Formula & Space group & expt. & Method & Result \\
\hline
CuIn$_2$AsTe$_2$ & I$\bar{4}$m2 & - & HSE06 hybrid DFT & calculated direct gap E$_g$^dir 0.63 eV \\
CdIr$_2$Se$_4$ & Fd$\bar{3}$m & - & HSE06 hybrid DFT & calculated direct gap E$_g$^dir 1.75 eV \\
La$_2$SiP$_2$O$_2$ & Ibam & - & HSE06 hybrid DFT & calculated direct gap E$_g$^dir 2.14 eV \\
InO(NO$_3$) & P$\bar{1}$ & - & r²SCAN+rVV10 & calculated direct gap E$_g$^dir 3.25 eV \\
ScHO & P2$_1$/c & - & HSE06 hybrid DFT & calculated direct gap E$_g$^dir 4.79 eV; D$_{calc}$ 3.10 g/cm³; energy above the convex hull of competing phases 51 meV/atom \\
orthorhombic CaSnO$_3$ & - & - & r2SCAN meta-GGA & calculated direct gap E$_g$^dir 3.37 eV \\
Bi$_2$O$_3$ & Cmc2$_1$ & Bi2O3 (α, P21/c): density 9.2 g/cm³ (directly measured density); Bi2O3 (β, tetragonal, P-421c): band gap 2.58 eV & HSE06 hybrid DFT & calculated direct gap E$_g$^dir 2.99 eV; D$_{calc}$ 7.72 g/cm³ \\
MgAs$_2$Te$_4$ & R$\bar{3}$m & - & HSE06 hybrid DFT & calculated direct gap E$_g$^dir 0.84 eV \\